Cd1 Mg3 S1 Te3 (No. 25) by PET-MAD-S 1.6 (machine-learned potential) → G_H 14.61 GPa, Young's modulus (Voigt–Reuss–Hill average) 39.16 GPa, VRH Poisson's ratio 0.340, longitudinal acoustic velocity (polycrystalline average) 3.863 km/s, aggregate shear-wave velocity V_S 1.903 km/s, Debye temperature Θ_D from the average sound velocity 202.8 K
MgCdZn2S4 (P3m1), +1.5% biaxial strain in the (0001) plane by r²SCAN → mean atomic volume 22 Å^3/atom
ordered GeS0.25Te0.75 (No. 6), +2.25% isotropic strain within the (001) plane by HSE06@PBE → calculated E_g (direct) 0.780 eV
TiSnSe4 (P3m1), P3m1 order with 50% unlike pairs by MACE-MPA-0 (machine-learned potential) (remark: doubtful: it includes the strain energy of another functional's geometry) → formation enthalpy -0.7 eV/atom
ordered Hf0.2Ti0.8N (No. 166), uniaxial [11-20] strain of +1.5% by BLYP → calculated electronic band gap 0.0 eV
TiSi3O8 (C2/m), +2.25% biaxial strain in the (010) plane, other dimensions held by DFT-LDA (remark: doubtful) → electron effective mass m* 2.14 m₀
antiperovskite MnFe3N, -3% [110] uniaxial strain, lateral dimensions fixed by DFT-LDA (remark: doubtful) → strain energy per atom 9.884 meV/atom, uniaxial stress (tension positive) -6.411 GPa
barium strontium hafnium oxide BaSrHf2O6 (No. 123), -0.8% isotropic strain within the (001) plane by vdW-DF-cx → strain energy per atom 2.339 meV/atom, mean biaxial stress (tension positive) -3.378 GPa